Computed values

Ta3VMn4Co8 in Pm-3m / PBEsol / mixing energy relative to TaMnCo2 and VMnCo2 in the Fm-3m structure 2.248 meV/atom / VRH Poisson's ratio 0.317 / polycrystalline longitudinal sound velocity 5.612 km/s / transverse acoustic velocity vT in polycrystalline form 2.906 km/s / elastic-constant Debye temperature TD 419.0 K